First-principles data

compound	symmetry	theory	remark	energy of mixing from Ti3MoNi2 and Ti3ReNi2 in the P4/mmm structure [meV/atom]
Ti6ReMoNi4	#139	optB88-vdW	doubtful: the cell and its end members may not have kept one structure	-4.769